First-principles data

[r²SCAN] (001)-oriented Hg2SiP2S surface (I-4m2): surface energy = 0.35 J/m²
[r²SCAN] (103)-oriented Zn3Si2O7 surface (P2_1) (remark: perhaps lowered by a distortion): surface energy = 1.00 J/m²
[r²SCAN] (110)-oriented BaNi2P8 surface (I4/mmm), no spin: surface energy = 0.23 J/m²
[r2SCAN+U] MnS (P63/mmc), (10-11) surface: surface energy = 0.71 J/m²